DFT results

r2SCAN predicts that the ScIn3–germanium(100) interface has a specific interface energy γi of 0.59 J/m².

r2SCAN predicts that the Au5Sn–zinc oxide (10-10) interface has a specific interface energy γi of 0.46 J/m².